Calculations on B substituting for C at the C core of an intrinsic (vacancy-type) Frank partial in silicon carbide (space group #186) (4H, 1/4[0001] Burgers vector, ⟨11-20⟩ line, (0001) fault, lowest core configuration found, one defect per 12.3 Å of dislocation line) with dielectric-dependent r2SCAN hybrid on r2SCAN geometries (remark: the same calculation in r2SCAN missed its lab check in Si) yield a segregation energy from the bulk (charge state -1) to the dislocation core (charge state 0), Fermi level at mid-gap, sign chosen so that positive means attraction of 2.30 eV.
With r²SCAN, we obtain for substitutional Mg on the Ga site at a mixed-type threading dislocation with b = a + c in gallium nitride (space group #186) (b = (1/3)⟨11-23⟩, u = [0001], gliding on (1-100), lowest-energy core of those found, linear defect density 1/(10.4 Å)) (remark: this method missed its lab check in Si; may not be converged with the cell's size; an atom probe ranks the edge and mixed cores the other way) a defect–dislocation interaction energy at defect charge q = -1, with attraction counted as positive of 0.94 eV and a defect–dislocation interaction energy at defect charge q = 0, with attraction counted as positive of 1.65 eV.
With r²SCAN, we obtain for Ta_i at the interstitial-type Frank partial in silicon (space group #227) (Burgers vector 1/3⟨111⟩, line along ⟨110⟩, fault plane (111), core structure: 5/7 ring, with every atom fourfold, one defect per 15.4 Å of line) (remark: this method missed its lab check) a defect–dislocation interaction energy at defect charge q = 0, with attraction counted as positive of 1.46 eV and a defect–dislocation interaction energy at defect charge q = +1, with attraction counted as positive of 1.44 eV.
Calculations on C substituting for As at the As-core Lomer edge dislocation in gallium arsenide (space group #216) (Burgers vector 1/2⟨110⟩, line along ⟨110⟩, glide plane (001), core structure: 5/7 ring, one defect per 16.0 Å of line) with r²SCAN (remark: this method missed its lab check in Si; includes the potential of a charged line, which depends on the cell; the crystal between the cell's cores is strongly sheared) yield a defect–dislocation binding energy at E_F = E_V + 0.24 eV, positive for attraction of 1.44 eV and a defect–dislocation binding energy at E_F = E_V + 0.37 eV, positive for attraction of 1.44 eV.